Computed values

Formula & Space group & Case & Method & Remark & Result \\
\hline
rutile titanium dioxide & P42/mnm & H–Mg complex (H_i–Mg_Ti), spin-1/2 center with charge 0 and roughly C1 symmetry & HSE & this charge is never the stable one & total spin population on the H atoms 0.00 electrons; total spin population on the Mg atoms 0.00 electrons; total spin population on the O atoms 1.05 electrons; total spin population on the Ti atoms -0.05 electrons \\
a free-standing (101) film of 6 cation layers cut from anatase (I41/amd) TiO2 & - & 2×1 cell, bare, doped with 1 Hf for Ti per 39 Å² cell, dopants in the second cation layer & one-shot HSE06 on r2SCAN+rVV10 orbitals and geometries & not checked against measurements; one-shot gaps come out too wide in this compound; the k-mesh can miss a band edge & χ (dopant-side surface) 4.31 eV; E_vac − E_CBM at the far surface 4.22 eV; calculated energy gap (counting any surface states) 4.16 eV \\
sapphire (alumina) & - & Ta interstitial (Ta_i), charge +1, spin 1, about S6 symmetry, nucleus: Al with 6 O at 1.82 to 2.01 Å, 2.87 Å from the atom with the most spin, mean of 6 alike & r2SCAN on HSE06 geometries & the isotropic part lacks core polarization & isotropic hyperfine parameter a for ²⁷Al 2.20 MHz; ²⁷Al anisotropic hyperfine constant b (A∥ = a + 2b) 0.60 MHz \\
PdSi (palladium monosilicide) & Pnma & freestanding (010) thin film (t = 0.17 nm), 1 atom thick, at 300 K, current in the [100] direction & r²SCAN & not checked against measurements; as cut, the layer is separate chains rather than a bonded sheet; partly reconstructed from the ideal cut & Sharvin conductance per unit width 2.00 G₀/nm; ballistic conductance normalised to cross-sectional area 0.896 ×10¹⁵ S/m²; ballistic conductance per unit area normalised by its bulk value 1.48; σ/σ_bulk in the constant relaxation time approximation with τ = τ_bulk 0.588 \\
α-cristobalite SiO2(101) slab with 4.9 single Si–OH groups per square nanometer of surface & - & reaction OH* + phenol → OPh* + H2O (surface group's replacement), periodic cell with a 1.63 nm² cross section & transition-state theory on r2SCAN+rVV10 & not checked against measurements & log10 of the rate constant (s⁻¹) for reaction from the adsorbed state at 300 °C -0.1; log10 of the rate constant (s⁻¹) for reaction from the adsorbed state at 400 °C 1.7 \\
Al2O3/Al0.25Ga0.75N(0001) stack & - & Al atom (bonded to 3 N at 1.80 to 1.82 Å; 2.4 Å from the defect's centre; 3.3 Å into the Al0.25Ga0.75N from the interface at the Ga face (0001) of Al0.25Ga0.75N) at an N vacancy (charge +3; 4.0 Å into the Al0.25Ga0.75N from the interface at the Ga face (0001) of Al0.25Ga0.75N) in a stack & HSE06 ΔSCF & atoms' shifts narrowly missed their lab check; one small model of the interface; the glass has partly ordered; the frozen core made Al's shifts 12% off in test molecules & Al 2p binding energy minus its average over interior sites of the Al0.25Ga0.75N without the defect 1.98 eV \\
Mo(110) bearing 0.5 ML O at threefold hollow sites in a (2×1) arrangement & - & band of the antisymmetric C-H stretch of CH3 bonded to N (3 modes per cell) at the reacting site after the step SiMe3(NMe2) → SiMe3* + NMe2*, lateral cell size 1.1 nm² & GGA-PBEsol & such values missed their lab check in r2SCAN+rVV10; the product may have lower forms & harmonic vibrational frequency (intensity-weighted average) 2975 cm⁻¹ \\
InGaZnO4 in the amorphous state & - & O atom (bonded to 1 In and 2 Ga; 2.41 Å from the defect) at an O vacancy holding one H (charge -1; as H on metal; the missing O was bonded to 2 Ga and 1 Zn; nearest metals Ga at 1.5 Å, Ga at 1.5 Å, Zn at 2.0 Å, Zn at 3.8 Å and In at 3.8 Å) & LAK on r2SCAN geometries & such values missed their lab check; a learned potential made the glass; metals trap two of the electrons, and in HSE06 such forms are almost never as stable as charge +1 & C_Q (e²qQ/h) of ¹⁷O 6.67 MHz \\
H interstitial in amorphous In-Si-O (In:Si = 5:1) & - & EF = EC, 16 sampled sites capable of trapping electrons & HSE06 (relaxed in HSE06) & a learned potential made the glass; not checked against measurements & fraction of sites with stable charge state +1 100 % \\
bare β-Si3N4(0001) & - & reaction ZrCl4 → ZrCl3* + Cl* (dissociative adsorption), periodic cell with a 1.50 nm² cross section & rev-vdW-DF2//r2SCAN+rVV10 & r2SCAN+rVV10 missed its lab check on barriers; a higher saddle may lie on the way; other bonds change too & transition-state energy above the adsorbed reactants 1.86 eV; transition-state energy relative to the separated reactants -3.65 eV; reverse barrier height 1.93 eV \\
wurtzite gallium nitride & P63mc & Cd-on-Ga substitution (CdGa), charge 0, spin 1/2, about Cs symmetry, nucleus: N with 3 Ga at 1.90 to 1.92 Å and 1 Cd at 2.14 Å, 3.56 Å from the atom with the most spin, mean of 2 alike & r2SCAN on HSE06 geometries & - & ¹⁴N nuclear quadrupole coupling constant -0.87 MHz; ∫(ρ↑ − ρ↓) dV over the atom's Voronoi cell 0.055 electrons \\
CH4 on bare germanium(111), (2×2) with adatoms and rest atoms & - & associative (non-dissociative) adsorption at 0.60 nm⁻² & r2SCAN+rVV10 & - & E_def,surf 0.00 eV; molecular deformation energy on adsorption 0.00 eV; interaction term of the adsorption energy, with adsorbate and surface in their deformed geometries -0.18 eV; Ec^nl contribution to E_ads -0.11 eV; adsorption ΔZPE 0.02 eV; harmonic wavenumber of the highest-frequency adsorbate mode 3140 cm⁻¹ \\
a single Au adatom at an A step (with a square microfacet) of Ru(0001) & - & - & GGA-PBEsol & - & minimum Ru distance at the step's foot 2.69 angstrom; Bader partial charge at the base of the step -0.34 e; Hirshfeld local magnetic moment magnitude at the bottom of the step 0.00 μ_B \\
orthorhombic antipolar HfO2 (space group No. 61, Pbca) containing yttrium on 9.38% and phosphorus on 9.38% of its cation sites & - & zero stress, one Hf26Y3P3O64 special quasirandom structure (SQS) & r2SCAN+rVV10 & - & average Bader charge per Y atom 2.27 e; average Bader charge per Hf atom 2.72 e; average Bader charge per P atom 3.86 e; average Bader charge per O atom -1.39 e \\
tetragonal (P42/nmc) ZrO2 with Sc on 12.5% of the cation sites and compensating vacancies on 3.12% of the O sites & - & clamped to the polar phase's (111) plane at +2% biaxial strain, in its own lowest orientation, one quasi-random Zr28Sc4O62 cell & r2SCAN+rVV10 & the tetragonal cell is distorted, and is tetragonal only on average & volume/cation 33.98 Å^3; mean in-plane stress (tensile positive) 3.5 GPa \\
clean β-Ga2O3(010) surface & - & surface O atom (bonded to 2 Ga, and to Hf of the adsorbate; 0.1 Å below the adsorbate-free surface's top heavy atom) beside the adsorbed product of the step Hf(NMe2)4 → Hf(NMe2)3* + NMe2*, areal coverage of 0.73 per square nanometer & r2SCAN on r2SCAN+rVV10 geometries & the surface is metastable, as it has a lower form; the product may have lower forms & Bader charge on O in the ground state -1.31 e; Bader charge on O in the core-hole state, including the charge of the hole -0.80 e \\